Computed values

With one-shot HSE06 on r2SCAN+rVV10 orbitals and geometries, we obtain for an M-phase (P21/c) Hf0.5Zr0.5O2 (-111) film with 4 layers of metal ions and vacuum on both sides (alternating Hf/Zr atomic layers, clean surfaces) (remark: not checked against measurements; the k-mesh can miss a band edge) an ionization energy averaged over both surfaces of 7.59 eV, an EA (average of both surfaces) of 2.34 eV and a calculated band gap (counting any surface states) of 5.24 eV.
Calculations on an isolated slab with 12 metal-atom layers built from bulk ferroelectric Pca21 ZrO2 in the (010) orientation (polar axis along c, clean surfaces) with r2SCAN+rVV10 (remark: not checked against measurements; the k-mesh can miss a band edge) yield an ionization energy averaged over both surfaces of 7.38 eV, an EA (average of both surfaces) of 3.26 eV and a calculated band gap (counting any surface states) of 4.12 eV.
Calculations on an isolated slab with 6 metal-atom layers built from bulk ferroelectric Pca21 HfO2 in the (001) orientation (polar axis along c, under +3% biaxial strain, clean surfaces labeled by the as-cut polarization) with HSE06 on r2SCAN+rVV10 geometries (remark: not checked against measurements; the film left that phase as it relaxed, and what it became depends on the search; the k-mesh can miss a band edge) yield a surface ionization energy at the positive end of the polarization of 8.33 eV, an IE of the P⁻ face of 8.33 eV, a depth of the conduction band minimum below the vacuum level of the positive polar face of 3.12 eV, an EA (negative polar face) of 3.12 eV and a calculated band gap (counting any surface states) of 5.20 eV.